DFT results

CrFeV6 (space group Cmmm, no. 65) by r2SCAN -> average Bader volume per V atom 12.0 Å3, average Bader volume per Cr atom 14.1 Å3, average Bader volume per Fe atom 15.8 Å3
KO8S2V (space group R-3, no. 148) by r²SCAN+U -> band gap pressure coefficient 18.3 meV/GPa, calculated derivative of the band gap with respect to ln V -0.39 eV, calculated direct-gap volume deformation potential aV -0.19 eV, logarithmic derivative of the magnetic moment with respect to volume 0.01, inverse volume compressibility 21.4 GPa
Ba3PPt (space group P21/c, no. 14) by r²SCAN+rVV10 -> bandgap calculated with spin–orbit coupling (SOC) 0.00 eV
AgMoSbO6 (space group P-31c) by HSE06 -> calculated direct band gap 1.64 eV, bandgap calculated with spin–orbit coupling (SOC) 1.32 eV, calculated Eg^dir (with SOC) 1.59 eV
Br8H2TlU (space group P-1, no. 2) by r²SCAN+rVV10 shifted to the HSE06 gap -> long-wavelength limit of the optical refractive index n∞ 1.92, optical dielectric constant 3.68, optical constant n at 589 nm 2.00, Δn(λ → ∞) 0.084, Δn(589 nm) 0.095, E_onset (direct absorption, α = 1/μm) 3.16 eV
Fe2RbTe3 (space group Cmcm, no. 63) by r²SCAN+rVV10 shifted to the HSE06 gap -> calculated optical absorption onset relative to Eg 0.16 eV, E_onset (direct absorption, α = 10/μm) 1.77 eV, α at 589 nm (direct transitions only) 31 per μm, maximum theoretical PV efficiency for a 0.5-micrometer-thick absorber (direct absorption only) 27.8 %
AlCa5Ga4 (space group P4/mmm, no. 123) by r2SCAN -> product of resistivity and electron mean free path along the least favourable axis 13.0 ×10⁻¹⁶ Ω m²
SrYMn2O6 (space group Pmn21) by r²SCAN+U -> enthalpy of formation -2.78 eV/atom